Simulation summary

We ran rev-vdW-DF2 on a 2D form of Ge$_{2}$SSe (P2$_{1}$/m, No. 11) (1L) and found that its formation energy is -0.19 eV/atom. We ran r²SCAN+D3(BJ) on WSSe (Cm, No. 8) and found that its formation energy is -0.80 eV/atom. When Cu$_{2}$WS$_{2}$Se$_{2}$ (P2, No. 3) is calculated with PET-OMat-S+D3(BJ) (machine-learned potential), the isotropic shear modulus μ (Hill approximation) is 20.72 GPa and the Young's modulus E in the Hill approximation is 51.74 GPa. When a neutral vacancy on the Al sublattice (VAl) in ruthenium aluminide (R$\bar{3}$m, No. 166) (32-atom supercell at -1.5% (111) epitaxial strain) is calculated with DFT (PBEsol), the average outward displacement of the defect's nearest neighbors is -0.081 Å and the maximum host-atom displacement is 0.106 Å. We ran DFT (PBEsol) on a substitutional Ge impurity at the As site (GeAs) (next to 3 Ga and 1 In) in InGa$_{2}$As$_{3}$ (Imm2, No. 44) (1 in every 15 substituted) and found that its cell parameter a is 4.099 Å, its cell parameter along the b axis is 12.32 Å, its lattice parameter c is 5.845 Å, its average distance from the dopant site to its 4 nearest neighbors is 2.475 Å and its change in average atomic volume is 0.037 %. We ran DFT (r2SCAN) on a neutral vacancy on the Bi sublattice (VBi) in sodium hexafluorobismuthate (Fm$\bar{3}$m, No. 225) (32-atom supercell) and found that its average outward displacement of the defect's nearest neighbors is -0.392 Å and its maximum host-atom displacement is 0.392 Å. We ran HSE06@PBE on the (101) surface of Bi2O2S (I4/mmm) (7.4 Å film) and found that its ionization potential (IP) is 5.56 eV. When a neutral vacancy on the Zn sublattice (VZn) in ilmenite-type zinc metatitanate (R$\bar{3}$, No. 148) (40-atom supercell, elemental reference states) is calculated with DFT (PBEsol), the formation energy is 5.76 eV. Experiment gives ZnS (phase not stated) an ionisation energy of 7.5 eV. We ran DFT (PBEsol) on the 9R-zinc sulfide(11$\bar{2}$0) surface (slab thickness = 3.8 Å) and found that its ionization potential (IP) is 6.21 eV. When the TiW$_{5}$(010) surface (Cmmm, No. 65) (slab thickness = 13.5 Å) is calculated with DFT (PBEsol), the DOS within ~0.2 eV of E$_{F}$ is 0.646 states/eV per atom. When a neutral Al vacancy (V_Al) in Al1 Bi3 Ga2 (P3m1, #156) (24 atoms per supercell, pure elements as reference) is calculated with SevenNet-0 (machine-learned potential), the formation energy is 0.79 eV. When the La$_{4}$N$_{2}$S$_{3}$(100) surface (Pnnm, No. 58) (slab thickness = 10.2 Å) is calculated with PET-OMAD-S (machine-learned potential), the surface formation energy is 0.63 J/m^2. When the GaBAsSb(11$\bar{2}$0) surface (R3m, No. 160) (slab thickness = 7.7 Å) is calculated with PBE+D3, the conduction band minimum below the vacuum level is 4.16 eV. When the SnSi$_{7}$(010) surface (Cmm2, No. 35) (d$_{slab}$ = 19.0 Å, hydrogen termination) is calculated with PW91, the ionization potential (IP) is 4.32 eV. When Fe$_{3}$Co$_{2}$Ni (P4/mmm, No. 123) is calculated with EAM (force field), the isotropic shear modulus μ (Hill approximation) is 58.98 GPa, the Young's modulus E in the Hill approximation is 158.2 GPa, the stiffness matrix element C11 is 191.2 GPa, the stiffness matrix element C12 is 153.3 GPa, the stiffness matrix element C13 is 153.7 GPa and the stiffness matrix element C33 is 191.9 GPa. We ran DFT (LDA) on a 2D form of SnZnSe$_{2}$ (R3m, No. 160) (3 ML) (remark: doubtful) and found that its work function Φ is 6.22 eV.